Pt2HgZn (No. 123) was studied in PBEsol, where its intrinsic (phonon-limited) resistivity along the easy transport direction at 300 K equals 3.17 μΩ·cm, its resistivity anisotropy ρ_max/ρ_min equals 1.59, its ρph(77 K) from Ziman's resistivity formula equals 0.87 μΩ·cm, its phonon-limited (1/ρ)(dρ/dT) at T = 300 K equals 0.34 % per K, its τ_Drude(300 K) equals 24.6 fs and its DFT-PBEsol intraband plasma frequency equals 6.88 eV.